Within GGA-PBEsol, a C-on-N substitution (CN) in CrN in I4/mmm (site fraction 1/16) is found to have a lattice parameter along the a axis of 2.879 Å, a unit cell dimension c of 4.066 Å, an average nearest-neighbor distance at the 6-coordinate dopant site of 1.989 Å and a volumetric strain based on volume per atom of -0.251 %.
CrTaS₄ in P6̄m2 was studied in vdW-DF, where its density of electronic states g(E) within roughly 0.4 eV on either side of the Fermi level equals 0.438 states/eV per atom.